r2SCAN+rVV10 gives tetragonal P4mm PbTiO3 (001) grown on a SrO-terminated SrRuO3(001) bottom electrode and capped with an Al(001) top electrode, in short circuit (17 cation planes thick, ending in TiO2, cubic perovskite SrRuO3 and fcc Al strained to fit the film, abrupt single-domain model, polarized away from the top interface, reached by spontaneous reversal from the opposite polarity, at the interface that the polarization points toward) (remark: not checked against measurements; an electrode reconstructed; the film reconstructed here) an areal density of contacts from the film's Ti to the electrode's O of 6.6 per nm², a shortest length of contacts from the film's Ti to the electrode's O of 1.80 Å, a mean length of contacts from the film's Ti to the electrode's O of 1.80 Å, an areal density of contacts from the film's O to the electrode's Sr of 26.6 per nm², a shortest length of contacts from the film's O to the electrode's Sr of 3.01 Å and a mean length of contacts from the film's O to the electrode's Sr of 3.01 Å.